DFT results

| crystal | space group | case | functional | result |
|---|---|---|---|---|
| Mg₄FeRh₅ | P4/mmm | - | HISS | calculated electronic band gap 0.00 eV |
| Sr₃Nb₂O₈ | R-3m | - | PBEsol | hole effective mass (harmonic mean over directions) 2.161 mₑ; optical transition energy (median) 8.184 eV |
| beryllium hydride(110) slab | I-42d | t_film = 5.6 Å | r2SCAN+rVV10 | surface energy per unit area 1.04 J m-2 |
| Cd4Zn4SSe7 | P3m1 | neutral F interstitial, 48-atom cell, from the pure elements | PBEsol | formation energy -1.66 eV |